[r2SCAN] Mg₃Cu₂Zn₂P₄ in P3̄m1, uniaxial ε_[112̄0] = -2.4%, ε⊥ = 0: density of states within about 0.4 eV of the Fermi energy = 0.057 states/eV per atom, E(ε) − E(0) = 5.643 meV per atom, σ_uniaxial (tensile > 0) = -4.750 GPa
[PBEsol+D3(BJ)] Ag₄Ga₄Se₇Te in P3m1: density of states within about 0.4 eV of the Fermi energy = 0.462 states/eV per atom
[HSE06] Ta₄V₂Ge₅ in Ibam: density of states within about 0.4 eV of the Fermi energy = 0.431 states/eV per atom
[rSCAN] Al₆N₄PAs in P3m1, keeping the Ga₆N₄PAs lattice: density of states within about 0.4 eV of the Fermi energy = 0.060 states/eV per atom
[r2SCAN] Zr₈Cu₂AsP in P4/m, pressure: 5 GPa: density of states within about 0.4 eV of the Fermi energy = 0.793 states/eV per atom
[PBEsol] Pb₄Zn₂Se₅Te in P3m1, keeping the Cd₄Zn₂Se₅Te lattice: density of states within about 0.4 eV of the Fermi energy = 0.195 states/eV per atom
[rVV10] TaNbW₆S₁₂Se₄ in Imm2: density of states within about 0.4 eV of the Fermi energy = 0.224 states/eV per atom
[r2SCAN] parkerite-type Pd₃Bi₂Se₂, uniaxial strain ε = +0.75% along [001]: density of states within about 0.4 eV of the Fermi energy = 0.307 states/eV per atom, E(ε) − E(0) = 0.217 meV per atom, σ_uniaxial (tensile > 0) = 0.391 GPa
[v2-sregTM] Cd₃Dy in I4/mmm, uniaxial strain ε = +2.4% along [110]: density of states within about 0.4 eV of the Fermi energy = 1.007 states/eV per atom
[r2SCAN+SOC] YAuZn in Pnma: density of states within about 0.4 eV of the Fermi energy = 0.580 states/eV per atom
[PBEsol+SOC] plutonium hexaboride (PuB₆) in P4/mmm: density of states within about 0.4 eV of the Fermi energy = 0.653 states/eV per atom, largest single-site spin moment (m_max) = 4.765 μB, maximum absolute local orbital moment = 2.337 μB
[r2SCAN] Mn2Rh3Ge in P63/mmc, on the lattice of Mn2Co3Ge: density of states within about 0.4 eV of the Fermi energy = 0.749 states/eV per atom, spin polarization ratio near the Fermi energy = -4.72 %, largest single-site spin moment (m_max) = 3.962 μB
[r2SCAN] dimanganese boride (Mn₂B) in Fddd: density of states within about 0.4 eV of the Fermi energy = 0.934 states/eV per atom
[r2SCAN] CoAlGe in Imma: density of states within about 0.4 eV of the Fermi energy = 0.602 states/eV per atom, energy relative to the P4/nmm ordering = -23.10 meV per atom
[OFR2] SrSb₂ in P2₁/m: density of states within about 0.4 eV of the Fermi energy = 0.263 states/eV per atom
[LAK] NbMoSeTe₃ in P6̄m2, uniaxial strain ε = -2.25% along [11̄00]: density of states within about 0.4 eV of the Fermi energy = 0.550 states/eV per atom